Ru₂MoZr₃Si₃ (Amm2), (010) facet, film 17.7 angstroms in thickness by LDA (remark: doubtful: it includes the strain energy of another functional's geometry) -> γ_surf 2.9 J/m^2
PdZrBa₂O₆ (Fm3̄m), vanadium-on-Zr substitution, 1 in every 4 substituted by HSE06 -> calculated widest gap in the density of states around E_F 0.826 eV, calculated E_gap (HOMO-LUMO) 0.000 eV